Calculated properties

According to GGA-PBE, Hf2Mo2CN (space group Cmmm) (on the lattice of Ti2Mo2CN) has a computed band gap of 0.00 eV.
At the LDA (VWN) level, elemental silicon (Si) (remark: doubtful: it includes the strain energy of another functional's geometry) shows an energy relative to the Cmcm structure of -99.37 meV/atom.
According to GGA-PBEsol, As4Ca3Zn4 (space group No. 71) has a longest distance from As to its first shell of neighbours of 3.013 Å.
At the GGA-PBEsol level, Ga5AlP6 (space group Cm) (+1.5% biaxial strain in the (001) plane) shows a lattice constant a of 14.49 Å, a lattice constant b of 3.896 Å, a lattice constant c of 9.074 Å, a density of 3.786 g/cm³, a mean distance to the nearest neighbour of 2.360 Å and a shortest distance from Ga to its first shell of neighbours of 2.352 Å.
According to PBEsol+D3(BJ), S3SeTeZn5 (space group No. 160) (remark: doubtful: it includes the strain energy of another functional's geometry) has a formation energy of -0.63 eV per atom.
At the optB88-vdW level, CrN3NbTi (space group No. 156) (-3% biaxial strain in (0001), no Poisson relaxation) shows a magnetic moment of 0.35 μB per atom.
According to PET-OMat-S+D3(BJ) (machine-learned potential), GeS5Se5Sn4 (space group No. 156) (uniaxial strain ε = -3% along [11-20]) has an energy relative to the unstrained cell of 6.458 meV/atom and a uniaxial stress, positive in tension of -2.997 GPa.
At the GGA-PBEsol level, LiTiAg2 (space group Fm-3m) shows a formation energy of 0.03 eV per atom.